DFT results

r²SCAN gives monoclinic Cd2HgZnS4 (Cm, No. 8) an average electron effective mass of 0.13 m_0. DD-r2SCANH predicts that KCaHgSb (P-43m) (on the lattice of KBaHgSb) has a calculated E_gap of 1.46 eV. GGA-PBEsol gives tetragonal BeMgO2 (I-42d, No. 122) an elastic constant C33 of 157.3 GPa, an elastic constant C44 of 126.8 GPa, a Poisson's ratio (Hill) of 0.310, an aggregate compressional wave velocity VP of 9.143 km/s, a transverse elastic wave velocity in the polycrystal of 4.795 km/s and a ΘD (elastic) of 765.7 K. GGA-PBEsol predicts that tetragonal Ba4Mg3Li (P4/mmm, No. 123) has a formation energy from the elements of -0.05 eV per atom. SOGGA predicts that rhombohedral Co3Ga2Sn2 (R-3m, No. 166) (remark: doubtful: it includes the strain energy of another functional's geometry) has a formation energy from the elements of -0.19 eV per atom. LDA gives monoclinic SrCF (C2/m, No. 12) (remark: doubtful: it includes the strain energy of another functional's geometry) a formation energy from the elements of -2.00 eV per atom. LDA gives pyrite-type SiN2 (-2.4% equibiaxial strain in (001)) (remark: doubtful) an average electron effective mass of 0.58 m_0. r2SCAN+D3(BJ) gives triclinic C10H18Br2N4S2Sn (P-1, No. 2) (remark: doubtful: the cell's symmetry or starting geometry may have kept it from a lower structure) an average electron effective mass of 3.32 m_0. PBEsol+D3(BJ) gives monoclinic Sb2S3 (P2_1/m, No. 11) (remark: doubtful) an average electron effective mass of 0.31 m_0. rSCAN gives monoclinic Cu2SiSe3 (Cm, No. 8) a power reflection coefficient at 589 nm of 29.17 %, a refractive index n (λ = 589 nm) of 3.273, a k (589 nm) of 0.475, a refractive index n (λ = 193 nm) of 2.410 and a k (193 nm) of 1.618. TASK predicts that monoclinic C6H4BBrO2 (C2/c, No. 15) (-0.75% equibiaxial strain in (001)) has an average electron effective mass of 2.47 m_0. r²SCAN gives orthorhombic Nb6Mg3Ag (Amm2, No. 38) a ΘD (elastic) of 319.0 K. PBEsol+DMFT predicts that orthorhombic Ti2FeCo2 (Immm, No. 71) (-1% axial strain in the [001] direction) has a largest long-lived d-shell local moment in the paramagnetic state of 1.043 Bohr magnetons, a largest equal-time local magnetic moment of any d shell of 2.010 Bohr magnetons and a quasiparticle mass enhancement of 1.887. r²SCAN predicts that RbScI4O12 (C2) has a volume of 16.9 Å³ per atom. r²SCAN predicts that Li2HgSiSe4 (I-42m) has a calculated lowest direct bandgap of 1.748 eV. rMS-RPBEl predicts that Ba3SrGe2O6 (P-3m1) (+2% biaxial strain in the (10-10) plane, other dimensions held) (remark: doubtful) has an average electron effective mass of 1.24 m_0.